{"compound": "Sb7PS12", "space_group": "Pm", "method": "r2SCAN+D3(BJ)", "remark": "doubtful: the cell and its end members may not have kept one structure", "Sb2S3–P2S3 mixing energy (Pnma endmembers as reference) [meV atom⁻¹]": 16.49}